Cd2ZnS2Te (No. 8), (010) slab, 8.3 Å thin film by DFT (r2SCAN) → surface energy 0.3 J/m2